Calculated properties

* NiSi in Pnma, No. 62, Pt on one Ni site paired with N displaced from the center of a second, vacant Ni site, MnP type structure, 96-site supercell, 3.45 Å apart, on lattice sites 3.34 Å apart, sharing 1 host neighbour, N beside 3 Si and 1 Ni: r2SCAN minimum N-Si distance 1.80 angstrom, off-centre shift of nitrogen relative to its lattice site 1.03 angstrom